Computed values

| Formula | Case | Functional | Remark | ΔE_B(In 1s, initial state) with respect to the pristine-film In average [eV] | Change in the atom's initial-state In 1s binding energy on introducing the defect [eV] |
|---|---|---|---|---|---|
| amorphous form of In2O3 | In atom (with a share of the trapped electrons; neighbours O at 2.12, 2.19, 2.21 and 2.30 Å; nearest metal In at 2.99 Å; 3.92 Å from the defect) at interstitial H (charge -1; as a hydroxyl; nearest metals In at 2.6 Å, In at 2.7 Å, In at 2.7 Å, In at 3.2 Å and In at 3.2 Å) | DFT (r2SCAN) | not checked against measurements; a learned potential made the glass; it may ionize in a larger cell; metals trap two of the electrons, and in HSE06 such forms are almost never as stable as charge +1; includes a lasting rearrangement of the glass; without the cell's charged background, about 0.2 eV higher per unit of positive charge; with the core hole its sign may differ | 0.34 | 0.32 |
| amorphous In-Ga-Zn oxide (In:Ga:Zn = 3:1:1) | In atom (bonded to 5 O and 1 H; to 5 O without the defect; 1.88 Å from the defect) at interstitial H (charge -1; as H on metal; nearest metals Zn at 1.7 Å, In at 1.9 Å, Zn at 2.3 Å, In at 2.7 Å and In at 3.3 Å) | DFT (r2SCAN) | not checked against measurements; a learned potential made the glass; usually not the lowest form at this charge; includes a lasting rearrangement of the glass; without the cell's charged background, about 0.2 eV higher per unit of positive charge; with the core hole its sign may differ | -0.40 | -0.36 |